First-principles data

Q: What does r2SCAN give for Mn2FeSi [F-43m] (on the lattice of Mn2FeGe)?
A: The density of states within about 0.2 eV of the Fermi level is 0.605 states/eV per atom, the mean Fermi velocity is 3.425 10⁵ m/s, the spin polarisation near the Fermi level is 1.85 % and the largest spin moment on one atom is 3.407 μB.

Task: estimate the HSE06 result for InKS [P21/m] ((001) in-plane biaxial strain of +3%, no out-of-plane cell relaxation).
Answer: calculated band gap 1.38 eV

Task: estimate the LDA result for delafossite PdCoO2 [R-3m] (-1.6% biaxial strain in the (10-10) plane).
Answer: density of states within about 0.2 eV of the Fermi level 0.169 states/eV per atom and mean Fermi velocity 5.085 10⁵ m/s

Task: estimate the r2SCAN result for SnZn3 [R-3m].
Answer: resistivity times mean free path, ρλ (in the basal plane) 7.067 10⁻¹⁶ Ω m² and resistivity times mean free path, ρλ (along c) 12.79 10⁻¹⁶ Ω m²